Computed values

N-Ga3 dangling bond near the polar GaN/SiO$_2$ interfaces, 0.8 Å into the GaN from interface 2, the N face, (000-1), of GaN against SiO2, total charge 0, reaction: N• + H2 → N-H + H / r2SCAN (remark: one path at one site in one model; the reactants have a lower arrangement; only H's modes are counted; not checked against measurements) / ΔE$_{ZPE}$‡ (forward, H) -0.053 eV / ΔZPE of the forward barrier for D -0.038 eV / change in reverse barrier height due to zero-point energy, H case -0.045 eV / zero-point shift of the backward barrier, ²H -0.032 eV / ΔE$_{ZPE}$ (reaction, H) -0.008 eV / ΔZPE of reaction for D -0.006 eV